First-principles data

At the AFQMC on cohesion (against r2SCAN+rVV10) level, CuZn2GaTe4 (I-42m) shows an AFQMC correction to the cohesive energy of -0.17 eV per atom.
According to r2SCAN+U, Na2NiVF7 (Imma) has a net spin moment of 0.00 μB per atom.
At the DFT (r2SCAN) level, perovskite CaRhO3 (Pnma) shows a net spin moment of 0.20 μB per atom.
According to DFT (r2SCAN), Fe2Ga (Pnma) has a formation energy from the elements of -0.10 eV per atom.
At the DFT (r2SCAN) level, a (10-10) slab of D019 Mg3Al shows a surface energy σ of 0.69 J/m^2.
According to hybrid DFT (HSE06), LaNd3O6 (R-3) has a formation energy from the elements of -3.44 eV per atom.
At the DFT (r2SCAN) level, ScAsTe (Pnma) shows a formation energy from the elements of -1.10 eV per atom.
At the DFT (r2SCAN) level, the (170) surface of VCoB3 (Cmcm) (no spin) shows a work function of 4.87 eV.
According to DFT (r2SCAN), Fe5Ga (C2/m) has a formation energy from the elements of -0.09 eV per atom.
According to DFT (r2SCAN), rock-salt InP (Fm-3m) has a K0 of 85 GPa. In experiments on it, the bulk modulus is 130 GPa (6-coordinate, high-pressure phase).
At the DFT (r2SCAN) level, YAgO2 (R-3m) shows a K0 of 116 GPa.
According to the RPA on formation and cohesion (on r2SCAN's orbitals), Hf3ZrO8 (I-42m) has an atomisation energy per atom within the random phase approximation (RPA) of 7.43 eV per atom.
According to DFT (r2SCAN), SrYIn (Pnma) has a formation energy from the elements of -0.45 eV per atom.
According to DFT (r2SCAN), MnCo2Ga3 (P-3m1) has a formation energy from the elements of -0.14 eV per atom.
According to r2SCAN+rVV10, CuAu-I ordered InGaAs2 has a crystallographic density Dx of 5.50 g/cc, a decomposition energy (negative if stable) of 23 meV atom⁻¹ and a cohesive energy of 3.33 eV per atom.
At the derived from the RPA on the volume (on r2SCAN's orbitals) level, Ca2Sn3O8 (C2/m) shows a mass density ρ within the random phase approximation (RPA) of 5.221 g/cc.
According to DFT (r2SCAN), SrNb2O4 (Pbcm) has a net spin moment of 0.00 μB per atom.
According to PBEsol+DMFT at 600 K with a fixed double counting, paramagnetic, Ti4AlGe6Si (Pmm2) (double counting: fixed, bands: pbesol, kelvin: 600) has an energy gap from paramagnetic DMFT of 0.0 eV, a DMFT mass enhancement of 1.14, a DMFT electronic specific heat coefficient per formula unit of 8.2 mJ/(mol K²), a largest screened local moment along one axis from paramagnetic DMFT of 0.08 μB and a largest DMFT instantaneous on-site magnetic moment (z component) of 1.65 μB.
At the DFT (r2SCAN) level, MnGaB (Cmmm) shows a crystallographic density Dx of 6.43 g/cc, a decomposition energy (negative if stable) of 86 meV atom⁻¹ and a density of states at the Fermi level of 0.27 per eV per atom.
According to DFT (r2SCAN), Nb3Co3C (Fd-3m) has a crystallographic density Dx of 8.44 g/cc, a decomposition energy (negative if stable) of 36 meV atom⁻¹, a cohesive energy of 6.12 eV per atom and a density of states at the Fermi level of 0.83 per eV per atom.
At the derived from AFQMC on cohesion (with the RPA's size correction) level, ilmenite CdSnO3 (R-3) shows a correlation component E_coh^corr of the cohesive energy of 1.98 eV per atom.
At the DFT (r2SCAN) level, MoRu3 (P-6m2) shows a K0 of 315 GPa.
At the DFT (r2SCAN) level, TiWP2 (P-6m2) shows a formation energy from the elements of -0.86 eV per atom.
According to hybrid DFT (HSE06), Hg3BeTe4 (I-42m) has a theoretical Eg of 0.87 eV.
According to DFT (r2SCAN), Th2RuSi3 (Imm2) has a theoretical Eg of 0.00 eV.
According to DFT (r2SCAN), a (101) slab of Fe13Rh3 (P4/mmm) has a surface energy σ of 2.43 J/m^2.
According to AMSET (on r2SCAN's bands), La3CuSnSe7 (P63) (light: 520, lifetime: 1, gap: HSE06, bands: semilocal, shift: -0.53) (remark: with an input set by hand) has an electron mobility μn in the solar cell of 13.8 cm²/(V s) and a hole mobility in the cell of 8.7 cm²/(V s).
According to PBEsol+DMFT at 600 K with U = 3.1 eV and J = 0 eV, paramagnetic, Sr4Nb3O10 (I4/mmm) (u: 3.1, j: 0.0, double counting: following, bands: pbesol, kelvin: 600) has an energy gap from paramagnetic DMFT of 0.0 eV, a DMFT mass enhancement of 1.23, a DMFT electronic specific heat coefficient per formula unit of 14.6 mJ/(mol K²), a largest screened local moment along one axis from paramagnetic DMFT of 0.19 μB and a largest DMFT instantaneous on-site magnetic moment (z component) of 1.42 μB.
According to r2SCAN+rVV10, In2SnS (I-42d) has a crystallographic density Dx of 5.17 g/cc, a decomposition energy (negative if stable) of 80 meV atom⁻¹, a cohesive energy of 3.24 eV per atom and a density of states at the Fermi level of 0.00 per eV per atom.
According to DFT-PBEsol, the (101) surface of TiV5 (P-1) has a work function of 3.92 eV.
At the the Wannier-Mott model (on r2SCAN's masses and permittivity) level, SrIn2P2 (P63/mmc) (remark: by the Wannier-Mott model) shows a theoretical excitonic binding energy entering the optical bandgap of 0.01 eV.
At the DFT (r2SCAN) level, ZrTaN3 (Pnma) shows a crystallographic density Dx of 9.83 g/cc, a decomposition energy (negative if stable) of 75 meV atom⁻¹, a cohesive energy of 7.05 eV per atom and a density of states at the Fermi level of 0.08 per eV per atom.